Simulation summary

Sc2Se2Te (space group Immm) by DFT-HSE06 → computed smallest direct gap 2.105 eV, hole mass (harmonic mean over directions) 0.250 m_e
Ag1 Mn1 S4 Ti1 (space group Imma, orthorhombic), -3% biaxial strain in the (001) plane by DFT-HSE06 (remark: doubtful) → computed smallest direct gap 0.388 eV